First-principles data

Task: estimate the r2SCAN on r2SCAN+rVV10 geometries result for a surface O atom (bonded to 3 Hf, and to In of the adsorbate; 1.4 Å below the adsorbate-free surface's top heavy atom) beside intact adsorbed InCl3 on hydroxylated monoclinic HfO2(-111), with 2.3 terminal OH and 2.3 bridging OH per nm² (coverage 0.76 per nm²).
Answer: Q_Bader of O (ground state) -1.32 e and Bader charge of O with the core hole (hole charge included) -0.82 e

Task: estimate the r2SCAN meta-GGA result for F on O's site next to Si on Y's site in cubic Y2O3 [Ia-3] (charge -2, on the Y site with 6 O at 2.25 to 2.33 Å).
Answer: Bader charge on a single O atom at 5.7 Å from the defect centre -1.46 e